{"compound": "Si substituting for Co at the Σ5 (310)[001] symmetric tilt grain boundary in fluorite CoSi2", "system": "substituting for Co 0.2 Å from the boundary plane, one antisite atom per 0.89 nm²", "method": "r2SCAN meta-GGA", "remark": "not checked against measurements", "E_seg relative to a substitutional site in bulk CoSi2 (negative if bound) [eV]": -1.24}